Computed values

We ran rev-vdW-DF2 on CH3C(CH3)NCCH3* on Al-terminated NiAl(100) and found that its sum of net atomic Bader charges over the adsorbate is -2.35 e, its ΔΦ_ads at an area of 1.0 nm² per adsorbate is -0.22 eV and its highest adsorbate normal-mode frequency (harmonic approximation) is 2994 1/cm.

We ran rev-vdW-DF2 on OOH adsorbed on Ru(0001) precovered with 5.9 C2H5 per nm² (1.02 nm² cell) (remark: an adsorbed state may be short-lived) and found that its sum of net atomic Bader charges over the adsorbate is -0.59 e, its work function shift upon adsorption is 0.09 eV and its highest adsorbate normal-mode frequency (harmonic approximation) is 3591 1/cm.

We ran rev-vdW-DF2 on I* on Si-terminated NiSi2(111) with Cl preadsorbed at a coverage of 7.8 nm⁻² (surface cell area 1.15 nm²) (remark: the surface itself rearranges; the layer rearranges into a higher form than its reference, and a lower one may exist) and found that its sum of net atomic Bader charges over the adsorbate is -0.35 e, its work function shift upon adsorption is -0.18 eV and its highest adsorbate normal-mode frequency (harmonic approximation) is 138 1/cm.

When CF2 adsorbed on Si(111), with one F on each top Si atom (coverage 0.87 per nm², intact) is calculated with r²SCAN+rVV10 (remark: an idealized termination; at best metastable, as a reacted form is lower in r2SCAN+rVV10), the adsorbate charge state from Bader charge analysis (net charge, electron gain negative) is 0.04 e and the E_vac(after adsorption) − E_vac(before adsorption) is -0.30 eV.

When SiH3(NiPr2) adsorbed on bare monoclinic HfO2(001) (coverage 0.95 per nm², intact) is calculated with r²SCAN+rVV10 (remark: the surface is metastable, as it has a lower form; at best metastable, as a reacted form is lower in r2SCAN+rVV10; a bond of the surface opens), the adsorbate charge state from Bader charge analysis (net charge, electron gain negative) is 0.25 e and the E_vac(after adsorption) − E_vac(before adsorption) is -0.68 eV.

We ran rev-vdW-DF2 on Ru(CO)4 on Ru/Si-terminated RuSi(110) (CsCl type) with 5.1 Cl/nm² precoverage (surface cell area 0.97 nm²) (remark: the layer rearranges into a higher form than its reference, and a lower one may exist) and found that its sum of net atomic Bader charges over the adsorbate is -0.32 e, its work function shift upon adsorption is 0.45 eV and its highest adsorbate normal-mode frequency (harmonic approximation) is 2043 1/cm.

When atomic H adsorbed on Ir(111) precovered with 7.8 Cl per nm² (1.03 nm² cell) is calculated with rev-vdW-DF2 (remark: the search may have missed a lower arrangement of the layer), the sum of net atomic Bader charges over the adsorbate is -0.02 e, the work function shift upon adsorption is 0.08 eV and the highest adsorbate normal-mode frequency (harmonic approximation) is 2160 1/cm.

We ran rev-vdW-DF2 on MoOBr* on Mo3Si(110) (Si-terminated) with 11.8 O per nm² pre-adsorbed (surface cell area 1.35 nm²) (remark: the surface itself rearranges; the layer rearranges into a higher form than its reference, and a lower one may exist; the layer has a lower arrangement that the search missed) and found that its sum of net atomic Bader charges over the adsorbate is -0.96 e, its work function shift upon adsorption is -0.07 eV and its highest adsorbate normal-mode frequency (harmonic approximation) is 636 1/cm.